When Si4H8N2S2 (C2/c) is calculated with LDA (remark: doubtful), the reciprocal of the direction-averaged inverse hole effective mass is 4.190 m₀.

We ran r²SCAN on K2NaP (P63/mmc) and found that its reciprocal of the direction-averaged inverse hole effective mass is 1.061 m₀, its GH is 12.70 GPa, its Hill Young's modulus EH is 31.40 GPa, its second-order elastic constant C11 is 41.13 GPa and its second-order elastic constant C12 is 12.63 GPa.

We ran rVV10 on Pb5H10N2Te2 (C2/c) (at 6 GPa) and found that its reciprocal of the direction-averaged inverse hole effective mass is 0.276 m₀.

We ran HSE03 on CuFeBr2I2 (P1) and found that its reciprocal of the direction-averaged inverse hole effective mass is 2.229 m₀ and its maximum spin magnetic moment on a single atom is 3.918 μ_B.

When α-sodium monouranate (shear strain of +1.5% between the [010] and [100] directions) is calculated with r²SCAN+D4, the reciprocal of the direction-averaged inverse hole effective mass is 3.319 m₀.

We ran rev-vdW-DF2 on BaSrBi4O8 (Cm) (remark: doubtful) and found that its reciprocal of the direction-averaged inverse hole effective mass is 2.388 m₀.

We ran LDA on Ba3CdO4 (Cmmm) (remark: doubtful) and found that its reciprocal of the direction-averaged inverse hole effective mass is 0.826 m₀.

When HfSn3S7Se (R3m) (-0.8% biaxial strain in the (0001) plane) is calculated with SCAN, the reciprocal of the direction-averaged inverse hole effective mass is 0.988 m₀.

When monoclinic HfO2 (P21/c) (-1.5% biaxial strain in the (001) plane) is calculated with LDA (remark: doubtful), the reciprocal of the direction-averaged inverse hole effective mass is 2.748 m₀.

We ran AM05 on Rb2Hg3Pb2S8 (P-1) and found that its reciprocal of the direction-averaged inverse hole effective mass is 1.243 m₀.

When In2Ga4AlP7 (R3m) is calculated with r²SCAN, the reciprocal of the direction-averaged inverse hole effective mass is 0.285 m₀.

When Fe2As2N3Br3 (P1) (on the lattice of Fe2P2N3Br3) is calculated with MS0, the reciprocal of the direction-averaged inverse hole effective mass is 0.885 m₀ and the maximum spin magnetic moment on a single atom is 3.592 μ_B.

We ran HLE17 on C2Br6Zn (P21/c) (at 2 GPa) and found that its reciprocal of the direction-averaged inverse hole effective mass is 1.436 m₀.

When SrCaPb4O10 (P1) is calculated with PBEsol (remark: doubtful), the reciprocal of the direction-averaged inverse hole effective mass is 1.730 m₀.

When Ba2PbWO6 (C2/m) is calculated with r²SCAN (remark: doubtful), the reciprocal of the direction-averaged inverse hole effective mass is 0.437 m₀.

We ran HLE16 on BaAl2GeO6 (R-3) (remark: doubtful) and found that its reciprocal of the direction-averaged inverse hole effective mass is 2.690 m₀.

When Sr3Ga3Ge2TaO14 (P321) ((0001) in-plane biaxial strain of +1%) is calculated with r²SCAN+D3(BJ) (remark: doubtful), the reciprocal of the direction-averaged inverse hole effective mass is 3.170 m₀.

When C11H24Cl6In2Te2 (P-1) is calculated with PBEsol+D3(BJ), the reciprocal of the direction-averaged inverse hole effective mass is 4.600 m₀.

We ran r²SCAN on post-perovskite aluminium oxide (at 6 GPa) and found that its reciprocal of the direction-averaged inverse hole effective mass is 1.070 m₀.

When Na2ScBiSe2S2 (P2/m) ((001) in-plane biaxial strain of +1.5%) is calculated with PBEsol, the reciprocal of the direction-averaged inverse hole effective mass is 0.391 m₀, the optical transition energy (median) is 4.006 eV, the strain energy is 3.119 meV per atom and the average in-plane stress (σxx + σyy)/2 (tensile > 0) is 1.502 GPa.

We ran rSCAN on strontium nickelate (SrNiO3) (P63mc) and found that its reciprocal of the direction-averaged inverse hole effective mass is 3.901 m₀.

When Tl2NiCl5 (I4mm) is calculated with PBEsol, the reciprocal of the direction-averaged inverse hole effective mass is 2.524 m₀, the GH is 3.18 GPa, the Hill Young's modulus EH is 9.02 GPa, the second-order elastic constant C11 is 25.81 GPa, the second-order elastic constant C12 is 14.32 GPa and the second-order elastic constant C13 is 15.91 GPa.

When In2Al3AsP4 (R3m) is calculated with PBEsol, the reciprocal of the direction-averaged inverse hole effective mass is 0.254 m₀.

When C14H12Cl6Si2 (P-1) (at 1.5 GPa) is calculated with rVV10 (remark: doubtful), the reciprocal of the direction-averaged inverse hole effective mass is 2.424 m₀.

We ran PBEsol on Na4K2I5Cl (C2/m) (on the lattice of Na4Ag2I5Cl) and found that its reciprocal of the direction-averaged inverse hole effective mass is 0.735 m₀.

When CI4 (Fdd2) is calculated with rev-vdW-DF2 (remark: doubtful), the reciprocal of the direction-averaged inverse hole effective mass is 1.452 m₀.

When Ba2CdS3 (P-3m1) is calculated with TASK (remark: doubtful), the reciprocal of the direction-averaged inverse hole effective mass is 0.912 m₀.

We ran r²SCAN+rVV10 on KLiCdS2 (C2/m) and found that its reciprocal of the direction-averaged inverse hole effective mass is 0.837 m₀.

We ran vdW-DF-cx on YSeO3F (P-1) and found that its reciprocal of the direction-averaged inverse hole effective mass is 2.136 m₀.

We ran LAK on Cs2AgBr7 (I4/mmm) (remark: doubtful) and found that its reciprocal of the direction-averaged inverse hole effective mass is 0.460 m₀.

When Au2AlBSe4 (I-4) is calculated with PBEsol (remark: doubtful: the gap is so narrow that the bands may be inverted), the reciprocal of the direction-averaged inverse hole effective mass is 0.121 m₀.

When Cd4MnSe4Te (I-4) is calculated with PBEsol (remark: doubtful: the gap is so narrow that the bands may be inverted), the reciprocal of the direction-averaged inverse hole effective mass is 0.093 m₀.